## indium zinc oxide (amorphous, 2 In per 1 Zn), O atom (bonded to 1 In and 2 Zn at 1.92 to 2.08 Å), no defects, quench #4
r2SCAN with semicore states results
remark: such values missed their lab check; a learned potential made the glass
¹⁷O quadrupolar coupling constant C_Q: 4.16 MHz

## amorphous indium gallium zinc oxide with an atomic ratio of In:Ga:Zn = 2:3:1, O atom (bonded to 2 In and 1 Ga; 2.76 Å from the defect) at interstitial H (charge -1; as H on metal; nearest metals In at 2.0 Å, In at 2.0 Å, Ga at 2.6 Å, Zn at 3.2 Å and In at 3.3 Å)
HSE06 on r2SCAN geometries results
remark: such values missed their lab check; a learned potential made the glass; usually not the lowest form at this charge
¹⁷O quadrupolar coupling constant C_Q: 2.98 MHz

## amorphous In-Ga-Zn oxide (In:Ga:Zn = 4:2:3), O atom (bonded to 2 In and 1 Zn; to 1 In, 1 Ga and 1 Zn without the defect; 2.52 Å from the defect) at an O vacancy with one H 2.7 Å away (charge -1; as H on metal; the missing O was bonded to 1 In, 1 Ga and 1 Zn; the metals nearest to the vacant site are Zn at 1.8 Å, In at 1.8 Å, In at 2.8 Å, In at 2.9 Å and Ga at 3.1 Å)
HSE06 on r2SCAN geometries results
remark: such values missed their lab check; a learned potential made the glass; metals trap two of the electrons, and in HSE06 such forms are almost never as stable as charge +1
¹⁷O quadrupolar coupling constant C_Q: 1.79 MHz

## amorphous In-Ga oxide (In:Ga = 2:1), O atom (bonded to 3 In and 1 Ga; 3.11 Å from the defect) at an O vacancy (charge +2; the missing O was bonded to 2 In and 1 Ga; nearest metals Ga at 2.0 Å, In at 2.3 Å, In at 2.6 Å, Ga at 2.9 Å and Ga at 3.7 Å)
HSE06 on r2SCAN geometries results
remark: such values missed their lab check; a learned potential made the glass; the sign means little, as η is near 1
¹⁷O quadrupolar coupling constant C_Q: -3.33 MHz

## gallium zinc oxide (amorphous, 1 Ga per 1 Zn), O atom (bonded to 1 Ga and 2 Zn; 3.14 Å from the defect) at interstitial H (charge -1; as H on metal; nearest metals Zn at 1.6 Å, Zn at 1.7 Å, Ga at 3.2 Å, Ga at 3.2 Å and Ga at 3.5 Å)
HSE06 on r2SCAN geometries results
remark: such values missed their lab check; a learned potential made the glass; usually not the lowest form at this charge; includes a lasting rearrangement of the glass
¹⁷O quadrupolar coupling constant C_Q: 5.18 MHz

## amorphous indium gallium zinc oxide with an atomic ratio of In:Ga:Zn = 1:4:1, O atom (bonded to 2 Ga and 2 Zn; 2.64 Å from the defect) at an O vacancy holding one H (charge +1; as H on metal; the missing O was bonded to 1 In, 1 Ga and 2 Zn; nearest metals Zn at 1.9 Å, Zn at 1.9 Å, In at 2.2 Å, Ga at 2.5 Å and Ga at 3.6 Å)
DFT (r2SCAN) results
remark: such values missed their lab check; a learned potential made the glass
¹⁷O quadrupolar coupling constant C_Q: 4.38 MHz
asymmetry parameter η of the electric field gradient tensor: 0.33

## amorphous indium gallium zinc oxide with an atomic ratio of In:Ga:Zn = 3:2:1, O atom (bonded to 3 In and 1 Zn; 3.55 Å from the defect) at an O vacancy holding one H (charge +1; as H on metal; the missing O was bonded to 1 In, 2 Ga and 1 Zn; nearest metals Ga at 1.9 Å, In at 2.4 Å, Zn at 2.5 Å, Ga at 2.6 Å and Ga at 3.5 Å)
LAK on r2SCAN geometries results
remark: such values missed their lab check; a learned potential made the glass
¹⁷O quadrupolar coupling constant C_Q: -1.84 MHz

## gallium zinc oxide (amorphous, 2 Ga per 1 Zn), O atom (bonded to 2 Ga and 1 Zn; to 2 Ga without the defect; 3.05 Å from the defect) at interstitial H (charge +1; as a hydroxyl; nearest metals Ga at 2.4 Å, Ga at 2.6 Å, Zn at 2.6 Å, Ga at 2.6 Å and Zn at 3.2 Å)
DFT (r2SCAN) results
remark: such values missed their lab check; a learned potential made the glass
¹⁷O quadrupolar coupling constant C_Q: 6.22 MHz
asymmetry parameter η of the electric field gradient tensor: 0.45